AlGa2BSb4 (P3m1) by r2SCAN -> lowest zone-center optical phonon frequency (negative if imaginary) 40.12 1/cm
Ga4In2PAs5 (Pmm2), -1.2% uniaxial strain parallel to [001] by PBEsol -> lowest zone-center optical phonon frequency (negative if imaginary) 47.53 1/cm
SnMn3 (Fm-3m) by HSE06 (remark: not the ground state) -> lowest zone-center optical phonon frequency (negative if imaginary) 135.6 1/cm
β-divanadium nitride by r2SCAN -> lowest zone-center optical phonon frequency (negative if imaginary) 202.2 1/cm
AlBNAs (Pmm2) by PET-MAD-S 1.6 (machine-learned potential) -> lowest zone-center optical phonon frequency (negative if imaginary) 189.0 1/cm
NiLa2P2 (I4/mmm), +3% isotropic strain within the (100) plane by LDA -> lowest zone-center optical phonon frequency (negative if imaginary) 60.23 1/cm
Ti2GeN (P6_3/mmc) by optB88-vdW -> lowest zone-center optical phonon frequency (negative if imaginary) 92.91 1/cm
ZrSnS4 (I-4) by r2SCAN -> lowest zone-center optical phonon frequency (negative if imaginary) 68.47 1/cm
In2Sr4CaBaO2 (I4/mmm), [001], [100] shear strain component = +2.25% by r2SCAN -> lowest zone-center optical phonon frequency (negative if imaginary) 20.99 1/cm
cubic antiperovskite AuCa3N by HSE03+SOC -> lowest zone-center optical phonon frequency (negative if imaginary) 69.61 1/cm
Cu3Sc2Ca (P4/mmm) by PBEsol -> lowest zone-center optical phonon frequency (negative if imaginary) 79.83 1/cm
quaternary Heusler CrFeCoGe (F-43m) by PBEsol -> lowest zone-center optical phonon frequency (negative if imaginary) 231.5 1/cm
Ni2B (dinickel boride) (I4/mcm), +2% isotropic strain within the (001) plane by PBEsol -> lowest zone-center optical phonon frequency (negative if imaginary) 145.2 1/cm
In3P2As (Imm2) by PET-MAD-S 1.6 (machine-learned potential) -> lowest zone-center optical phonon frequency (negative if imaginary) 60.45 1/cm, κl,avg (300 K) 36.41 W/mK, mean κ_lat of the monoisotopic crystal at T = 300 K 36.51 W/mK
BiPtBaO6 (P312), +1% uniaxial strain parallel to [11-20] by r2SCAN -> lowest zone-center optical phonon frequency (negative if imaginary) 87.97 1/cm
AgBa4As (P2/m) by r²SCAN+D3(BJ) -> lowest zone-center optical phonon frequency (negative if imaginary) 31.17 1/cm